Simulation summary

Compound, Space group, Case, Method, Result, experiment
WC-type TaAs, -, -, PBEsol, ρ_calc 12.45 g cm⁻³; mean NN distance 2.606 Å; a-axis lattice constant 3.374 Å; unit cell dimension c 3.461 Å; mean distance d_avg of the 6 nearest atoms from the As site 2.606 Å, -
TiRuP, P-62m, at 2 GPa, RPBE, N(E) within ~0.2 eV of E_F 0.767 states/eV per atom, -
TiZrGe2S8, Immm, -, SCAN, N(E) within ~0.4 eV of E_F 0.168 states/eV per atom, -
SiGe, R3m, -, HSEsol, calculated minimum vertical band gap 1.424 eV, -
GaP, P63/mmc, -, GFN1-xTB (tight binding), θ_D^el 282.7 K, "GaP (sphalerite, F-43m): Debye temperature = 446 K"
Bi4PO4Br, C2/m, -, PBE, mean distance d_avg of the 4 nearest atoms from the Br site 3.319 Å, -
CdI2-type SnSe2, -, -1.5% biaxial strain in the (0001) plane, LDA, lowest q = 0 optical phonon frequency ν_opt (minus sign if imaginary) 125.0 cm^-1, -
HfSiC2, P3m1, -1% uniaxial strain along [0001], PBEsol, m_h* (harmonic average over directions) 1.244 m0; total energy per atom referenced to zero strain 0.622 meV per atom; uniaxial stress (tension positive) -1.452 GPa, -